DFT results

At the harmonic transition-state theory on rev-vdW-DF2 level, the reaction Al(CH3)2(Cp)* → Al(CH3)(Cp)* + CH3* on Al/Co-terminated CoAl(110) (remark: this method missed its lab check on barriers; an adsorbate's ring lies on the surface, and has nearly left its metal; no saddle, as the path falls straight to the products) shows a log10 of the rate constant of the forward reaction in s⁻¹ at 200 °C of 13.0, a log10 of the rate constant of the forward reaction in s⁻¹ at 300 °C of 13.1, a log10 of the rate constant of the forward reaction in s⁻¹ at 400 °C of 13.1 and a lg(k_rev/s⁻¹) at 300 °C, site-normalised, unit coverages of 0.7.

According to DFT (r2SCAN), germanium segregated at the Mo(110)∥Si-terminated 3C-SiC(111) coincidence interface (one impurity atom per 0.84 nm², near-coincidence match of 6:5 surface cells, in-plane rotation 19.5°, misfit accommodated by straining SiC 2.3% and 0.2%) (remark: not checked against measurements; an idealized interface, with no sites tried inside the SiC) has a surface segregation energy E_seg^surf relative to substitution in bulk Mo, solute on the Mo fracture surface (negative if bound) of -2.05 eV.

According to HSE06 ΔSCF on r2SCAN geometries, the nearest metal to an H on metal at an O vacancy holding one H (charge +1) in non-crystalline In-Zn oxide of metal composition In:Zn = 5:1 (remark: not checked against measurements; a learned potential made the glass; some sites include a lasting rearrangement of the glass) has an intersite spread in the chemical shift of the In 3d photoelectron binding energy (1σ, restricted to the 14 sites where that atom is In) of 0.24 eV and an intersite spread in the chemical shift of the Zn 2p photoelectron binding energy (1σ, restricted to the 7 sites where that atom is Zn) of 0.08 eV.

At the HISS level, a Si vacancy near the interface of SiO2 on Si0.75Ge0.25(110) strained to Si (0.8 Å into the Si0.75Ge0.25 from interface 2, at a site bonded to 1 O + 3 Si) (remark: one site in one model; one charge is only metastable; includes a wider rearrangement of the stack; its rebonding leaves an atom further out short of a bond; not converged with the cell's size; the same calculation in HSE06 missed its lab check) shows a +2/+1 CTL relative to the Si0.75Ge0.25 VBM of -0.39 eV, a +2/0 CTL relative to the Si0.75Ge0.25 VBM of -0.52 eV and a +1/0 CTL relative to the Si0.75Ge0.25 VBM of -0.65 eV.